SrLaO$_{4}$ (strontium lanthanum oxide) in C2/m, C2/m configuration, 54% heteroatomic pairs; hybrid DFT (HSE06); calculated electronic band gap: 0.00 eV
C$_{16}$H$_{22}$O$_{8}$ in P$\bar{1}$, at 2 GPa; DD-r2SCANH; calculated electronic band gap: 5.43 eV
Sb$_{4}$Ta$_{2}$O$_{11}$ in P$\bar{1}$, +1.5% (001) biaxial strain; hybrid DFT (HSE06); calculated electronic band gap: 3.82 eV
Ta$_{2}$W$_{2}$Co intermetallic in I4/mmm; DFT (r2SCAN) (remark: not the ground state); calculated electronic band gap: 0.00 eV